{"compound": "amorphous InGaZnO4", "system": "O atom (neighbours Ga at 1.89 Å (which has 5 O), Zn at 2.11 Å (4 O), In at 2.18 Å (6 O), In at 2.20 Å (6 O)), defect-free, quenched sample 4", "method": "r2SCAN", "remark": "not checked against measurements; a learned potential made the glass", "O 1s binding energy shift in the initial-state approximation, relative to the O mean in the pristine film [eV]": -0.32}